Simulation summary

At the r2SCAN level, ordered Cd0.5Hg0.25Zn0.25S in Cm shows a mean electron effective mass of 0.13 m_e.
At the HSE06+D3 level, C2N4O4Te3 in C2/c (-2.4% uniaxial strain along [010]) shows a longest distance from O to its first shell of neighbours of 1.243 Å and a mean transverse strain of 0.243 %.